Calculated properties

scalar-relativistic Hartree-Fock predicts that an isolated pair of neutral Ni and Rh atoms (lowest electronic state found, spin-unrestricted) (remark: unlike r2SCAN's) has a net number of unpaired spins at a separation of 1.2 Å of 3, a net number of unpaired spins at a separation of 1.3 Å of 3 and a net number of unpaired spins at a separation of 1.4 Å of 3. scalar-relativistic r²SCAN predicts that a single gas-phase pair of neutral Ge and La atoms (lowest-energy spin-unrestricted solution found) has a net number of unpaired spins at a separation of 2.2 Å of 1 and a net number of unpaired spins at a separation of 2.4 Å of 1. scalar-relativistic ωB97M-V predicts that a single gas-phase pair of neutral Si and W atoms (lowest-energy spin-unrestricted solution found) (remark: unlike r2SCAN's) has a net number of unpaired spins at a separation of 1 Å of 0.00, a net number of unpaired spins at a separation of 1.3 Å of 2 and a net number of unpaired spins at a separation of 1.8 Å of 2. scalar-relativistic r²SCAN gives an isolated pair of neutral Zn and Pb atoms (lowest electronic state found, spin-unrestricted) (remark: spin-contaminated, so the true ground state's may differ) a net number of unpaired spins at a separation of 0.35 Å of 2 and a net number of unpaired spins at a separation of 0.4 Å of 2. scalar-relativistic LDA predicts that a single gas-phase pair of neutral Ga and Xe atoms (lowest-energy spin-unrestricted solution found) (remark: unlike r2SCAN's) has a net number of unpaired spins at a separation of 0.7 Å of 1. scalar-relativistic LDA predicts that a single gas-phase pair of neutral S and Se atoms (lowest-energy spin-unrestricted solution found) (remark: unlike r2SCAN's) has a net number of unpaired spins at a separation of 0.35 Å of 2. scalar-relativistic r²SCAN gives a single gas-phase pair of neutral Tc and Hg atoms (lowest-energy spin-unrestricted solution found) a net number of unpaired spins at a separation of 0.4 Å of 3, a net number of unpaired spins at a separation of 0.5 Å of 1, a net number of unpaired spins at a separation of 0.6 Å of 1, a net number of unpaired spins at a separation of 0.7 Å of 1, a net number of unpaired spins at a separation of 0.8 Å of 3 and a net number of unpaired spins at a separation of 0.9 Å of 3. scalar-relativistic Hartree-Fock gives a single gas-phase pair of neutral Nb and Rh atoms (lowest-energy spin-unrestricted solution found) (remark: unlike r2SCAN's) a net number of unpaired spins at a separation of 0.4 Å of 4, a net number of unpaired spins at a separation of 0.45 Å of 4, a net number of unpaired spins at a separation of 0.7 Å of 4, a net number of unpaired spins at a separation of 1.1 Å of 4 and a net number of unpaired spins at a separation of 1.3 Å of 0.00.